Calculated properties

Formula	Symmetry	Method	Result
PoO(TeO₃)	No. 62	r2SCAN+rVV10	crystallographic density D_x 7.03 g/cc; energy above the lowest-energy combination of other phases 13 meV per atom; cohesive energy 3.85 eV/atom
Zn₃BeTe₄	No. 63	r2SCAN+rVV10	crystallographic density D_x 5.32 g/cc; energy above the lowest-energy combination of other phases 74 meV per atom; cohesive energy 2.81 eV/atom
RbBa₄Nb₁₃O₂₂	No. 129	r2SCAN	crystallographic density D_x 6.63 g/cc; energy above the lowest-energy combination of other phases 16 meV per atom; cohesive energy 6.57 eV/atom; density of states at the Fermi level 0.19 per eV per atom
B₃AsO₆	No. 19	r2SCAN+rVV10	crystallographic density D_x 2.61 g/cc
Sc₂TiC₂Bi₂	No. 166	r2SCAN+D4	crystallographic density D_x 7.33 g/cc; energy above the lowest-energy combination of other phases 125 meV per atom; density of states at the Fermi level 0.24 per eV per atom
NaSr₂(SO₄)(SeO₄)(OH)	No. 152	r2SCAN	crystallographic density D_x 3.70 g/cc; energy above the lowest-energy combination of other phases 60 meV per atom; cohesive energy 4.49 eV/atom
CdSb2	I4122	r2SCAN+rVV10	crystallographic density D_x 6.26 g/cc; energy above the lowest-energy combination of other phases 20 meV per atom; cohesive energy 2.32 eV/atom
CuAlSi₂TeSe₅	No. 3	r2SCAN+rVV10	crystallographic density D_x 4.62 g/cc; energy above the lowest-energy combination of other phases 42 meV per atom; cohesive energy 3.84 eV/atom
RbPuCl₆	No. 163	r2SCAN+U	crystallographic density D_x 3.31 g/cc; energy above the lowest-energy combination of other phases 60 meV per atom
Bi2SCl4	I4/mcm	r2SCAN+D4	crystallographic density D_x 4.93 g/cc; energy above the lowest-energy combination of other phases 110 meV per atom
KLa₇Pt₂Rh₂Te₆	No. 164	r2SCAN+rVV10	crystallographic density D_x 7.17 g/cc; energy above the lowest-energy combination of other phases 35 meV per atom; cohesive energy 5.35 eV/atom; density of states at the Fermi level 0.52 per eV per atom
NbWB	No. 69	r2SCAN	crystallographic density D_x 12.33 g/cc; energy above the lowest-energy combination of other phases 148 meV per atom; cohesive energy 7.29 eV/atom; density of states at the Fermi level 0.26 per eV per atom
CeSc2In9(BO3)12	P312	r2SCAN	crystallographic density D_x 5.11 g/cc; energy above the lowest-energy combination of other phases 7 meV per atom; cohesive energy 6.03 eV/atom
HoCo₂Ga	No. 51	r2SCAN	crystallographic density D_x 9.07 g/cc; energy above the lowest-energy combination of other phases 15 meV per atom; density of states at the Fermi level 0.64 per eV per atom
InTaW₈Se₆S₁₂	No. 194	r2SCAN+rVV10	crystallographic density D_x 7.02 g/cc; energy above the lowest-energy combination of other phases 38 meV per atom; cohesive energy 5.49 eV/atom
SrLaPrCo₂ThO₈	No. 99	HSE06	crystallographic density D_x 7.09 g/cc; energy above the lowest-energy combination of other phases 40 meV per atom